Calculated properties

Within RPBE, volume diffusion of Pd in fcc Au (remark: the same calculation in r2SCAN missed its lab check) is found to have an energy of substitutional Pd above the most favourable Pd configuration there of 0.00 eV and an energy of the Pd_Au–v_Au pair above the most favourable Pd configuration there of 0.30 eV.